DFT results

Task: estimate the r²SCAN result for a (001) film of Fe$_{5}$Co$_{6}$Al (about 12 Å thick ({110} on the underlying cubic axes), with Ir for the outermost Co).
Answer: work function φ 5.11 eV

Task: estimate the r²SCAN result for the (11$\bar{2}$0) face of SrIrNiZn in R3m, rhombohedral (6.3 Å film).
Answer: work function φ 3.71 eV

Q: What does rev-vdW-DF2 give for a (010) film of TiIr (about 8 Å thick ({110} on the underlying tetragonal axes), with Pt for the outermost Ir)?
A: The work function φ is 4.52 eV.

Task: estimate the v2-sregTM result for the (110) face of MgLaYAl in F$\bar{4}$3m, cubic (7.9 Å film).
Answer: work function φ 3.59 eV

Q: What does PBEsol give for the (101) face of CaMnSb$_{2}$ in P4/nmm, tetragonal (4.0 Å film) (remark: not the ground state)?
A: The work function φ is 4.10 eV.

Task: estimate the rVV10 result for a sheet of InSb2Se in R3m (2 layers) (remark: doubtful).
Answer: work function φ 5.37 eV

Q: What does r²SCAN give for the (10$\bar{1}$0) face of WCo$_{4}$Al in P$\bar{3}$m1, trigonal (12.0 Å film)?
A: The work function φ is 4.48 eV.

Q: What does PBEsol give for the (11$\bar{2}$0) face of TiSe in P$\bar{6}$m2, hexagonal (11.8 Å film)?
A: The work function φ is 3.74 eV.